First-principles data

| Crystal | Space group | System | Functional | Remark | Substitution energy [eV] |
|---|---|---|---|---|---|
| WNi4 | C2/m | Au substituting for Ni, 1 in 24 | MACE-MPA-0 (machine-learned potential) | - | 0.94 |
| CuFeCoGe<sub>2</sub> (copper iron cobalt germanide) | #13 | Ni replacing Cu, substituted fraction x = 1/6 | DFT-HSE06 | - | -0.38 |
| Sc<sub>4</sub>InS<sub>2</sub> (scandium indium sulfide) | #11 | Se replacing S, substituted fraction x = 1/8 | DFT-HSE06 | - | 0.77 |
| Ba<sub>3</sub>MoO<sub>6</sub> (barium molybdenum oxide) | #12 | Lu replacing Ba (6-fold site), substituted fraction x = 1/12 | DFT-r2SCAN | - | -2.55 |
| CaNb<sub>3</sub>O<sub>6</sub> (calcium niobium oxide) | #71 | Se replacing O (site 3 of 3), substituted fraction x = 1/24 | mBEEF | doubtful: it includes the strain energy of another functional's geometry | 5.25 |
| Ca<sub>6</sub>Si<sub>2</sub>O | #14 | Sr replacing Ca (site 1 of 3), substituted fraction x = 1/24 | DFT-HSE06 | - | 0.28 |
| HfSiC2 | P63mc | Sb substituting for Si (site 2 of 2), 1 in 12 | DFT-PBEsol | doubtful | 1.91 |
| Fr<sub>5</sub>AuBr<sub>4</sub> (francium gold bromide) | #69 | Se replacing Br (site 2 of 2), substituted fraction x = 1/12 | DFT-PBEsol | doubtful: it relaxed to a cell whose proportions differ from the given one's by over 8% | 3.01 |
| Hf-Zn-Ga compound HfZn<sub>3</sub>Ga<sub>3</sub> | #166 | Sn replacing Ga, substituted fraction x = 1/12 | PET-MAD-S 1.6 (machine-learned potential) | - | 0.35 |
| NiCo<sub>2</sub>Ge<sub>2</sub> (nickel cobalt germanide) | #51 | As replacing Ge (9-fold site), substituted fraction x = 1/12 | DFT (LDA) | doubtful: it includes the strain energy of another functional's geometry | 0.17 |
| Ga<sub>3</sub>In<sub>3</sub>PAs<sub>5</sub> | #6 | Zn replacing In (next to 2 As and 2 P), substituted fraction x = 1/6 | DFT-r2SCAN | - | 0.64 |
| In<sub>2</sub>Ag<sub>2</sub>SSe<sub>3</sub> | #5 | O replacing S, substituted fraction x = 1/4 | r2SCAN+D3(BJ) | - | -0.52 |
| CdSiP2 | I-42d | Mn substituting for Si, 1 in 10 | DFT (LDA) | doubtful: it includes the strain energy of another functional's geometry | 1.52 |
| TiPdSi (titanium palladium silicide) | #62 | Zr replacing Ti, substituted fraction x = 1/8 | DFT-HSE06 | doubtful: it includes the strain energy of another functional's geometry | -0.43 |
| RhYBC | #129 | O replacing C, substituted fraction x = 1/8 | DFT-PBEsol | - | -5.71 |
| TiSe | P-6m2 | S substituting for Se, 1 in 18 | PET-OMat-S (machine-learned potential) | - | -0.57 |
| SbGaS<sub>2</sub>Te | #9 | Bi replacing Te, substituted fraction x = 1/6 | WC | doubtful: it includes the strain energy of another functional's geometry | 0.74 |
| Pd<sub>2</sub>F<sub>5</sub> (palladium fluoride) | #2 | Cl replacing F (site 2 of 3), substituted fraction x = 1/20 | DFT-PBEsol | - | 1.08 |
| delta′-NbN | - | Cd replacing Nb, substituted fraction x = 1/18 | DFT-r2SCAN | - | 4.70 |
| CaMgLaAg | P4mm | In substituting for Mg, 1 in 8 | PET-MAD-S 1.6 (machine-learned potential) | - | -1.12 |
| Fe3Al | Fm-3m | Zr substituting for Al, 1 in 8 | DFT-r2SCAN | - | 0.92 |
| Ti-Mo-Al compound TiMoAl<sub>6</sub> | #123 | Ge replacing Al (next to 8 Al and 4 Ti), substituted fraction x = 1/24 | SevenNet-l3i5 (machine-learned potential) | - | 0.27 |
| LiIrPb<sub>2</sub>O<sub>6</sub> (lithium iridium lead oxide) | #146 | In replacing Pb (site 2 of 2), substituted fraction x = 1/8 | AM05 | doubtful: it includes the strain energy of another functional's geometry | -0.64 |
| Sr-Zr-Cu compound SrZrCu<sub>10</sub> | #47 | Zn replacing Cu (site 2 of 5), substituted fraction x = 1/20 | DFT-PBEsol | - | -0.29 |